The reaction SiH4(g) + Cl* → H* + SiH3Cl(g) (exchange with a surface group; the two bonds swap partners) at a surface Ge atom on Cl-passivated Ge(110) (1.36 nm² cell) was studied in r2SCAN+rVV10 (remark: includes the strain of a crowded layer), where its zero-point correction to the activation barrier (from the adsorbed state) equals 0.01 eV, its zero-point correction to the transition-state energy (relative to the separated reactants) equals 0.03 eV, its zero-point correction to the adsorption energy before reaction equals 0.02 eV and its zero-point correction to the reaction energy (from the separated reactants to the separated products) equals 0.03 eV.

The etch step (*Si)2(*SiCl)CCl + HCl(g) → (*Si)(*SiCl)CHCl + *SiCl (HCl breaking the C-Si back bond; C in place of the reacting Si atom) on Si(100)-(2×1), with one Cl on each dimer atom (1.18 nm² cell) was studied in r2SCAN+rVV10, where its zero-point correction to the activation barrier (from the adsorbed state) equals -0.06 eV, its zero-point correction to the transition-state energy (relative to the separated reactants) equals -0.05 eV, its zero-point correction to the adsorption energy before reaction equals 0.02 eV and its zero-point correction to the reaction energy (from the separated reactants to the product) equals 0.17 eV.

Within r2SCAN+rVV10, the ligand transfer F* + SiCl2(CH3)2 → Cl* + SiFCl(CH3)2, which hands Cl to a top Zn atom (originally bonded to 4 F and 1 O) on fluorinated wurtzite ZnO (10$\bar{1}$0) surface with an F coverage of 11.9 nm⁻² (1.34 nm² cell) (remark: the surface is metastable, as it has a lower form) is found to have a zero-point correction to the activation barrier (from the adsorbed state) of 0.00 eV, a zero-point correction to the transition-state energy (relative to the separated reactants) of 0.03 eV, a zero-point correction to the adsorption energy before reaction of 0.02 eV and a zero-point correction to the reaction energy (from the separated reactants to the separated products) of 0.00 eV.

The reaction O-SiH(NMe2)2* + OH → O-Si(NMe2)2(OH)* + H (ligand's substitution by a radical; following O-H* + SiH(NMe2)3 → O-SiH(NMe2)2* + HNMe2; the grafted Si is bonded to one O of the surface) on α-cristobalite SiO2(101) with 4.9 single silanols per nm² (1.63 nm² cell) was studied in r2SCAN+rVV10 (remark: the surface has already gained unpaired spins), where its zero-point correction to the activation barrier (from the adsorbed state) equals -0.06 eV and its zero-point correction to the adsorption energy before reaction equals 0.09 eV.

Within r2SCAN+rVV10, the reaction CH3(g) + H* → CH4(g) (abstraction by a radical) at a surface Si atom on H-covered 4H-SiC(11-20) (1.07 nm² cell) is found to have a zero-point correction to the activation barrier (from the adsorbed state) of -0.02 eV, a zero-point correction to the transition-state energy (relative to the separated reactants) of 0.01 eV, a zero-point correction to the adsorption energy before reaction of 0.04 eV and a zero-point correction to the reaction energy (from the separated reactants to the separated products) of 0.16 eV.

Within r2SCAN+rVV10, the reaction Ge2H6(g) → GeH3* + GeH3* (dissociative adsorption) at the two atoms of one dimer (bare Ge and bare Ge) on (001)-(2×1) surface of Si$_{0.5}$Ge$_{0.5}$ strained to silicon (−2.0%), hydrogen-terminated away from the reaction site (2.36 nm² cell) (remark: one random arrangement of the alloy) is found to have a zero-point correction to the activation barrier (from the adsorbed state) of -0.05 eV, a zero-point correction to the transition-state energy (relative to the separated reactants) of -0.04 eV and a zero-point correction to the adsorption energy before reaction of 0.01 eV.

Within r2SCAN+rVV10, the etch step (*N)2(*NH)SiCl + HF(g) + NH3(g) → (*N)2(*NH)SiF + HCl(g) + NH3(g) (HF replacing Cl, with NH3 as the proton's relay) on β-Si$_3$N$_4$(0001) with Cl and NH coverages of 6.0 and 6.0 nm⁻² (1.50 nm² cell) (remark: the saddle covers only a later part of the step) is found to have a zero-point correction to the activation barrier (from the adsorbed state) of 0.09 eV and a zero-point correction to the transition-state energy (relative to the separated reactants) of 0.24 eV.

The reaction O-H* + Si(nPr)(OMe)3 → O-Si(nPr)(OMe)2* + MeOH (first ligand exchange) on hydroxylated monoclinic HfO2(-111), with 2.3 terminal OH and 2.3 bridging OH per nm² (1.31 nm² cell) was studied in r2SCAN+rVV10, where its zero-point correction to the activation barrier (from the adsorbed state) equals -0.12 eV, its zero-point correction to the transition-state energy (relative to the separated reactants) equals -0.07 eV, its zero-point correction to the adsorption energy before reaction equals 0.06 eV and its zero-point correction to the reaction energy (from the separated reactants to the separated products) equals -0.01 eV.

The ligand transfer F* + AlCl2(CH3) → Cl* + AlFCl(CH3), which hands Cl to a top Ga atom (originally bonded to 3 F and 2 O) on fluorinated β-Ga2O3(010), with 11.6 F per nm² (1.37 nm² cell) was studied in r2SCAN+rVV10 (remark: the surface is metastable, as it has a lower form), where its zero-point correction to the activation barrier (from the adsorbed state) equals 0.00 eV, its zero-point correction to the transition-state energy (relative to the separated reactants) equals 0.03 eV, its zero-point correction to the adsorption energy before reaction equals 0.03 eV and its zero-point correction to the reaction energy (from the separated reactants to the separated products) equals 0.01 eV.

The reaction O-H* + Ru(EtCp)2 → O-Ru(EtCp)* + EtCpH (first ligand exchange) on hydroxylated α-Al$_2$O$_3$(0001) surface (15.3 bridging OH nm⁻²) (1.37 nm² cell) was studied in r2SCAN+rVV10, where its zero-point correction to the activation barrier (from the adsorbed state) equals -0.04 eV, its zero-point correction to the transition-state energy (relative to the separated reactants) equals -0.03 eV, its zero-point correction to the adsorption energy before reaction equals 0.01 eV and its zero-point correction to the reaction energy (from the separated reactants to the separated products) equals -0.05 eV.